First-principles data

h-WO3 in P6/mmm, No. 191 by LAK (remark: doubtful: it includes the strain energy of another functional's geometry) → E_f -2.35 eV per atom [experiment: WO3 (yellow, P21/c): formation enthalpy = -200.8 kcal/mol (298 K)]
monoclinic Mo4Te7S in Cm, No. 8 by rev-vdW-DF2 → volume per atom 24.5 Å³ per atom